First-principles data

| Crystal | System | Method | Remark | Interlayer adhesion energy per interface [meV Å⁻²] |
|---|---|---|---|---|
| a 5-layer stack of BN in Ab Bc Ca Ac Ca stacking | sites lettered from the bottom, anions in capitals | optB86b-vdW | not checked against measurements; this method probably binds layers somewhat too strongly | 25.44 |
| a 5-layer stack of WSe2 in AbA BcB AbA CaC AbA stacking | sites lettered from the bottom, anions in capitals | optB86b-vdW | not checked against measurements; sensitive to the choice of valence shells | 24.83 |